With rev-vdW-DF2, we obtain for the reaction Ta(NH2)Cl5* → TaCl5* + NH2* on N-terminated ε-TaN(10-11) (remark: further bonds break past the saddle) a length of the breaking Ta-N bond in the transition state of 3.49 angstrom, a TS imaginary mode frequency with a frozen slab (absolute value) of 50 cm^-1, a net QTAIM charge on the adsorbate in the transition state of -1.02 e and a ZPE(TS) − ZPE(reactant state) of -0.04 eV.